First-principles data

Formula; Symmetry; System; expt.; Method; Calculated band gap [eV]
InSbSe3; -; two-dimensional (2D) nanosheet; -; GGA-PBE; 0.71
SnHfO4; No. 65; +3% uniaxial strain along [100]; -; WC; 1.87
Ru2PbBaO6; No. 44; -; -; HSEsol; 0.00
4H-Si; -; -; Si (adamantine, Fd-3m): band gap = 1.12 eV (300 K); GGA-PBEsol; 0.45
VCuNaO4; No. 63; -; -; GGA-PBEsol; 0.00
perovskite KMgF3; Pm-3m; -; -; HSE06@PBE; 9.53
rock salt GeC; No. 225; -; -; vdW-DF-cx; 0.00
ZrGeO4; No. 119; at 8 GPa; -; HSE06@PBE; 5.01
NbMnO4; No. 65; at 4 GPa; -; AM05; 0.00
Zr2LaNaO6; No. 65; -; -; PBEsol+U; 2.60
HfZrO4; I41/a; +3% shear strain between [110] and [001]; -; DFT-LDA; 4.16
RuTiPb2O6; No. 225; -; -; HSE; 0.00
antiperovskite Na3OCl; -; -2% biaxial strain in the (111) plane; -; PBEsol+D3(BJ); 2.27
Ti2WTa4C7; No. 8; -2.4% biaxial strain in the (001) plane; -; r²SCAN; 0.00
ordered Mg0.25Cd0.25Zn0.5S; No. 156; -1.5% uniaxial strain along [11-20]; -; PBE0@PBE; 3.27
Pb6SeTe5; No. 10; +4.5% shear strain between [100] and [001]; -; GGA-PBEsol; 0.26
Pt3PdGe2Si2; Pm; -; -; rev-vdW-DF2; 0.00
Mg2LaPd9; R-3m; -; -; LAK; 0.00
GeBiGaS4; No. 119; at 0.5 GPa; -; vdW-DF-cx; 0.00
LaYO3; P3m1; -; -; HSEsol; 5.27
Al2GaAs3; No. 44; -; -; PBE+D3(BJ); 1.39
SrAl2TiO6; P4/mmm; on the lattice of SrAl2HfO6; -; GGA-PBE; 0.36
AuGaI4; C2/m; at 3 GPa; -; HSE06+D3(BJ); 0.83
ordered Ga0.5Al0.5N; No. 156; -; -; mBJ; 3.98